DFT results

Compound, Symmetry, Case, Method, Result
Mg3Zn2Sn, #123, "(1 1 0)-oriented surface, slab thickness = 4.7 Å", BEEF-vdW, calculated band gap 0.00 eV
CaNiSiGe2, #107, "(1 0 0)-oriented surface, slab thickness = 8.4 Å", DFT (r2SCAN), mean distance to the nearest neighbour 2.461 Å; distance between the film's outermost nuclei 6.653 Å; shortest distance between two atoms 2.240 Å
Ta2W5, #166, "(0001)-oriented surface, slab thickness = 6.4 Å", DFT (PBEsol), work function 4.30 eV
Sr2Ga3, Fdd2, "(100) surface, 13.0 Å film", DFT (r2SCAN), density of states within about 0.2 eV of the Fermi level 0.601 states/eV per atom